We ran DFT-HSE06 on B$_2$NP (11$\bar{2}$0) (space group R3m) (5.8 Å thin film) (remark: doubtful: it includes the strain energy of another functional's geometry) and found that its surface energy γ is -0.46 J m⁻². When the (010) surface of Rb2CdO2 (space group Pbcn) (9.5 Å film) is calculated with DFT-r2SCAN, the E$_{vac}$ − E$_{CBM}$ is 1.71 eV. When Li4BaAs2 (space group R-3m) is calculated with DFT-HSE06, the calculated minimum vertical band gap is 1.799 eV. When RuPdO$_4$ (space group Cmmm) is calculated with PBEsol+DMFT, the calculated band gap is 0.00 eV.